Calculated properties

## perovskite-type CeRh3B (211)
r2SCAN+rVV10 results
surface formation energy: 2.37 J m⁻²

## Pr2CdSi2 (space group P4/mbm), (110) surface
r2SCAN meta-GGA results
surface formation energy: 1.13 J m⁻²